Simulation summary

Q: What does rVV10 give for Hf₂InN₂ (P2/m) (remark: doubtful: the cell and its end members may not have kept one structure)?
A: The mixing enthalpy with respect to R3̄m In₃N₂ and R3̄m Hf₃N₂ is -173.3 meV/atom.